Simulation summary

AlN(10-10) fully covered with Al-OH and N-H groups (one OH per top Al, one H per top N), surface Al atom (bonded to 3 N, and to 2 F of the adsorbate; 1.6 Å below the adsorbate-free surface's top heavy atom) beside reacted WF6 (turned into F6OW (with O from the slab, on Al)), θ = 1.08 nm⁻² / HSE06 ΔSCF on r2SCAN+rVV10 geometries (remark: its lab check passed, but had no case like this; the surface is metastable, as it has a lower form; its calibration, in a metal, may not carry over; other products may be lower) / Al 2p3/2 core-level binding energy (CLBE, from the surface's pre-adsorption vacuum level, aligned to one measured peak): 79.31 eV
am-Al2O3 with a surface OH concentration of 7.2 per nm², surface Al atom (bonded to 4 O; 3.0 Å below the adsorbate-free surface's top heavy atom) beside reacted Mo(NtBu)2(NMe2)2 (turned into C12H31MoN4 (with H from the slab, on O)), θ = 0.45 nm⁻² / r2SCAN ΔSCF on r2SCAN+rVV10 geometries (remark: its lab check passed, but had no case like this; one small patch, and a learned potential made the glass; the surface is metastable, as it has a lower form; its calibration, in a metal, may not carry over; other products may be lower) / Al 2p3/2 core-level binding energy (CLBE, from the surface's pre-adsorption vacuum level, aligned to one measured peak): 79.34 eV
bare Al(111) slab, surface Al atom (bonded to 8 Al, and to C of the adsorbate; 0.2 Å above the adsorbate-free surface's top heavy atom; one of 2 alike) beside the adsorbed product of the step Me* → CH2* + H* (earlier: Me is adsorbed alone), θ = 0.91 nm⁻² / RPBE ΔSCF on r2SCAN+rVV10 geometries (remark: its lab check passed, but had no case like this; the product may have lower forms) / BE(Al 2p3/2) relative to the Fermi edge with single-line experimental calibration: 72.68 eV / binding energy offset of the aluminum 2p3/2 photoemission peak from the substrate's own peak: 0.04 eV
α-cristobalite SiO2(101) with 4.9 single silanols per nm², Al atom (bonded to 3 I, and to O of the surface) of intact adsorbed AlI3, coverage 0.61 per nm² / HSE06 ΔSCF on r2SCAN+rVV10 geometries (remark: its lab check passed, but had no case like this; its calibration, in a metal, may not carry over) / Al 2p3/2 core-level binding energy (CLBE, from the surface's pre-adsorption vacuum level, aligned to one measured peak): 80.87 eV